{"formula": "In2SSe", "sg": "R3m, No. 160", "xc": "PBE+D3(BJ)", "electron band mass [m_0]": 0.11}
{"formula": "CsO3Cl", "sg": "Pmn21", "case": "+3% biaxial strain in the (100) plane", "xc": "LDA", "electron band mass [m_0]": 1.31}
{"formula": "B2Ga3N5", "sg": "I-4m2, No. 119", "xc": "LDA", "electron band mass [m_0]": 0.39}
{"formula": "Ga2SSe", "sg": "P63mc, No. 186", "xc": "PBE+D3(BJ)", "electron band mass [m_0]": 0.16}
{"formula": "AlAsB2N2", "sg": "Cm, No. 8", "xc": "LDA", "remark": "doubtful", "electron band mass [m_0]": 0.41}
{"formula": "Pb2AlTaO6", "sg": "P4/mmm", "case": "-1% biaxial strain in the (001) plane", "xc": "PBEsol", "remark": "doubtful", "electron band mass [m_0]": 0.42}
{"formula": "h-boron nitride", "sg": "P63/mmc, No. 194", "xc": "SCAN", "electron band mass [m_0]": 0.53}
{"formula": "O9Ta2Zn4", "sg": "P-3c1, No. 165", "xc": "r2SCAN", "electron band mass [m_0]": 0.53}
{"formula": "GaO3Y", "sg": "R-3c, No. 167", "xc": "r2SCAN", "electron band mass [m_0]": 0.51}
{"formula": "C2SiZr", "sg": "R3m, No. 160", "case": "-0.8% strain applied along the [0001] axis", "xc": "rSCAN", "electron band mass [m_0]": 0.50}
{"formula": "MoTe4W", "sg": "P-6m2, No. 187", "case": "at 4.5 GPa", "xc": "rev-vdW-DF2", "electron band mass [m_0]": 0.38}
{"formula": "GaIn3Se4", "sg": "P3m1, No. 156", "case": "-1% strain applied along the [0001] axis", "xc": "r2SCAN+D3(BJ)", "electron band mass [m_0]": 0.11}
{"formula": "Br3Cl3Cs2Pb2", "sg": "Cm, No. 8", "case": "+1.6% biaxial strain in (100), no Poisson relaxation", "xc": "LDA", "electron band mass [m_0]": 0.26}
{"formula": "H8N4RbSc", "sg": "P4/n, No. 85", "xc": "r2SCAN", "electron band mass [m_0]": 0.46}
{"formula": "YSc2InN4", "sg": "I-4m2", "xc": "r2SCAN", "electron band mass [m_0]": 0.34}
{"formula": "ClHNa2", "sg": "P4/mbm, No. 127", "xc": "PBEsol", "electron band mass [m_0]": 0.45}